Computed values

| crystal | theory | remark | reaction enthalpy at 298 K [kJ/mol] | Gibbs energy of reaction at 298 K and 1 bar [kJ/mol] | Gibbs energy of reaction at 500 K and 1 bar [kJ/mol] | Gibbs energy of reaction at 700 K and 1 bar [kJ/mol] |
|---|---|---|---|---|---|---|
| gas-phase reaction GeMe3(NEt2) → GeMe3(NHEt) + C2H4 | ωB97M-V//PBE0-D3(BJ) | not checked against measurements | 73.3 | 22 | -13 | -47 |